Calculated properties

gas-phase dissociation Mo(cod)(CO)3⁻ → Mo(CO)3⁻ + cod, cod: 1,5-cyclooctadiene / ωB97M-V//ωB97X-D3(BJ) (remark: not checked against measurements) / dissociation energy at 0 K: 2.56 eV
gas-phase fragmentation reaction [Co(SiH3)(CO)4]⁺ → [CO]⁺ + Co(SiH3)(CO)3 / ωB97M-V//ωB97X-D3(BJ) (remark: not checked against measurements; the double hybrid and the other functionals disagree) / dissociation energy at 0 K: 7.98 eV
gas-phase dissociation Al(CH2SiMe3)Cl2⁺ (rearranged) → Al(CH2SiMe3)Cl⁺ (rearranged) + Cl / ωB97M-V//ωB97X-D3(BJ) (remark: not checked against measurements) / dissociation energy at 0 K: 2.28 eV
gas-phase reaction Zn(NiPr2)⁻ → Zn + NiPr2⁻ / ωB97M-V//ωB97X-D3(BJ) (remark: not checked against measurements) / dissociation energy at 0 K: 1.03 eV